* hydroxylated monoclinic HfO2(-111), with 2.3 terminal OH and 2.3 bridging OH per nm², surface Hf atom (bonded to 6 O, and to Br of the adsorbate; 1.6 Å below the adsorbate-free surface's top heavy atom; one of 3 alike) beside reacted SiBr4 (split into Br3Si (on Hf and O) and Br (on Hf)), coverage 0.76 per nm²: r²SCAN ΔSCF on r²SCAN+rVV10 geometries (remark: its lab check passed, but had no case like this; its calibration, in a metal, may not carry over; other products may be lower; less sure for a transition metal in a compound) BE(Hf 4f7/2) relative to E_vac of the surface prior to adsorption (single-line experimental calibration) 21.61 eV